Simulation summary

r2SCAN meta-GGA run on zirconium (P63/mmc), point defect F_i, p(F2) = 1 bar, compound formation neglected (remark: not checked against measurements; beyond the dilute limit, so only a formal value) finished: base-10 logarithm of the solid solubility of fluorine at 100 °C in atoms per matrix atom = 52.8, base-10 logarithm of the solid solubility of fluorine at 400 °C in atoms per matrix atom = 27.5, base-10 logarithm of the solid solubility of fluorine at 800 °C in atoms per matrix atom = 15.8
PBEsol on rescaled r2SCAN geometries run on titanium diboride (P6/mmm), point defect F_i, p(F2) = 1 bar, compound formation neglected (remark: not checked against measurements) finished: base-10 logarithm of the solid solubility of fluorine at 100 °C in atoms per matrix atom = -57.0, base-10 logarithm of the solid solubility of fluorine at 400 °C in atoms per matrix atom = -33.7, base-10 logarithm of the solid solubility of fluorine at 800 °C in atoms per matrix atom = -22.8